Calculated properties

With LAK with a full core hole on r²SCAN geometries, we obtain for an O atom (neighbours Ga at 1.86 Å (which has 4 O), In at 2.06 Å (5 O), In at 2.15 Å (5 O)) in amorphous multicomponent oxide with In, Ga and Zn cations in a mole ratio of 1:4:1 (defect-free, quenched sample 1, 1 eV broadening, energy scale calibrated to ZnO's measured peak) (remark: not checked against measurements; a learned potential made the glass) an oxygen K-edge photoabsorption cross section at peak 1 of 3 of 1.07 Mb, a σ_abs at O K-edge peak 2 of 3 of 0.82 Mb and a photoabsorption cross-section σ at the 3rd of 3 O K-edge peaks of 0.48 Mb.